DFT results

Compound & Symmetry & System & Theory & Remark & Result \\
\hline
zero-dimensional perovskite Cs4PbBr6 & - & Cu_Pb, 1 in 4 & PBEsol+D3 & - & total magnetic moment per cell 1 μB; maximum atom-resolved spin moment 0.402 μB \\
TiV3C2P2 & P3m1, trigonal & - & PBEsol & - & atomic volume 11.1 A^3/atom \\
AgPSe & Pnma, orthorhombic & (100) face, 6.1 Å film & HSE06 & - & WF 4.68 eV \\
Ba3NiO4 & R-3c & Cl substituting for O (next to 6 Ba), 1 in 16 & r2SCAN+rVV10 & - & total magnetic moment per cell 7 μB \\
SnSi2N4 & P21/m & - & PBEsol & - & calculated E_gap 2.19 eV \\
La3YSb4 & Cmmm, orthorhombic & Lu_Y, 1 in 4 & r2SCAN & - & DOS near EF (about ±0.4 eV) 0.116 states/eV per atom \\
Ta4CN3 & P-6m2, hexagonal & (11-20) face, 5.9 Å film & r2SCAN+SOC & - & WF 4.50 eV \\
CdGeO3 perovskite & - & (100) face, 10.6 Å film & mTASK & - & conduction band minimum below the vacuum level 3.03 eV \\
EuIrSn2 & Cmcm, orthorhombic & (001) face, 15.0 Å film & HISS & doubtful: it includes the strain energy of another functional's geometry & surface energy γ 1.04 J/m² \\
ZrIr2Zn & Fm-3m, cubic & Ru_Ir, 1 in 16 & PBEsol & - & DOS near EF (about ±0.4 eV) 0.193 states/eV per atom \\
LiMgH3 & R-3, rhombohedral & (11-20) face, 7.4 Å film & LAK & - & ionization potential (IP) 5.73 eV \\
Sn5SiGe8 & Cm, monoclinic & - & MACE-MPA-0 (machine-learned potential) & - & bulk modulus B 53 GPa \\
RhPtPd2Ga2 & Pmc21, orthorhombic & - & HSE06 & doubtful: it includes the strain energy of another functional's geometry & heat of formation -0.76 eV per atom \\
Co2Pd2Ni & I4mm, tetragonal & - & MACE-MPA-0 (machine-learned potential) & - & GH 75.21 GPa; modulus of elasticity (Hill average) 198.5 GPa; second-order elastic constant C11 301.7 GPa; second-order elastic constant C12 86.69 GPa; second-order elastic constant C13 161.2 GPa; second-order elastic constant C33 230.2 GPa \\
Ni2AgCuAl6 & P3m1, trigonal & - & r2SCAN & - & DOS near EF (about ±0.4 eV) 0.195 states/eV per atom \\
Ba2CoB2O6 & C2/m, monoclinic & (010) face, 7.9 Å film & PBEsol & not the ground state & surface energy γ 0.88 J/m² \\
CuCdAlTe3 & Cm & (010) surface, 8.7 Å film & r2SCAN+D3(BJ)-ATM & - & conduction band minimum below the vacuum level 3.58 eV \\
LaPtGa2Al & Imm2 & - & PET-OMat-S (machine-learned potential) & - & GH 37.55 GPa; modulus of elasticity (Hill average) 98.50 GPa; Voigt-Reuss-Hill Poisson ratio ν_VRH 0.312; longitudinal acoustic velocity (polycrystalline average) 4.106 km/s; polycrystalline transverse sound velocity 2.147 km/s; θD^el 261.7 K \\
CoPdNi5 & I4mm, tetragonal & neutral Pd_Co, 35-atom cell, from the pure elements & r2SCAN & - & defect formation enthalpy ΔHf 0.07 eV \\
Fr2KFeF6 & Fm-3m & Ca substituting for K, 1 in 4 & PBEsol & - & lattice constant a 9.006 Å; average bond length at the dopant site (6 nearest neighbors) 2.338 Å; change in average atomic volume -2.532 % \\
TiTaAlC & P-6m2, hexagonal & Mn_Ti, 1 in 8 & PBEsol & - & energy of substitution 1.76 eV \\
Ti3V2C5 & C2/m, monoclinic & - & PET-OMAD-S (machine-learned potential) & - & GH 160.2 GPa; modulus of elasticity (Hill average) 393.9 GPa; Voigt-Reuss-Hill Poisson ratio ν_VRH 0.230; longitudinal acoustic velocity (polycrystalline average) 9.187 km/s; polycrystalline transverse sound velocity 5.444 km/s; θD^el 851.0 K \\
HfMoN2 & P-6m2, hexagonal & - & r2SCAN & - & heat of formation -1.08 eV per atom \\
BaAg2GaGe & P4/nmm, tetragonal & - & r2SCAN+SOC & doubtful & DOS near EF (about ±0.2 eV) 0.470 states/eV per atom \\
Ti2Ta & P6/mmm, hexagonal & (10-11) face, 4.5 Å film & HSEsol & doubtful: the cells may differ in a second way, such as a distortion that only some of them made, so their differences needn't come from the stated change & DOS near EF (about ±0.2 eV) 1.166 states/eV per atom \\
ZrPtSSe3 & Pm, monoclinic & - & HSE06+D3 & - & calculated E_gap 0.91 eV \\
CaSc4NiO8 & R3m, rhombohedral & - & HSE06 & - & calculated largest energy gap near the Fermi level 4.905 eV; calculated E_LUMO − E_HOMO 4.905 eV; maximum atom-resolved spin moment 1.735 μB \\
MgAl2O4 spinel & Fd-3m & In substituting for Al, 1 in 16 & TM & doubtful: it includes the strain energy of another functional's geometry & energy of substitution 4.42 eV \\
MgAg8Sn2 & P-1, triclinic & neutral C_i, 33-atom cell & HISS & - & DOS near EF (about ±0.4 eV) 0.230 states/eV per atom \\
Ta2NbRu2Cu & P4mm, tetragonal & (110) face, 8.5 Å film & r2SCAN+SOC & doubtful: it includes the strain energy of another functional's geometry & surface energy γ 2.26 J/m² \\
Y3Pt2Ni & P21/m, monoclinic & (010) face, 8.7 Å film & PBEsol & - & surface energy γ 1.48 J/m² \\
KCuH2 & I-42d, tetragonal & - & DD-r2SCANH & - & calculated E_gap 3.92 eV \\